At the r2SCAN+rVV10 level, the reaction O-H* + AlHMe2 → O-AlMe2* + H2 (first ligand exchange) on hydroxylated α-Al2O3(0001), with 15.3 bridging OH per nm² (1.37 nm² cell) (remark: other bonds change too) shows a H···H distance at the TS (bond formation) of 1.06 angstrom, a saddle-point distance R(Al···O) of the bond formed in the reaction of 1.77 angstrom, a saddle-point distance R(O···H) of the bond broken in the reaction of 1.18 angstrom, a saddle-point distance R(Al···H) of the bond broken in the reaction of 1.77 angstrom and a transition-state ν_imag (lower bound) of 253 cm^-1.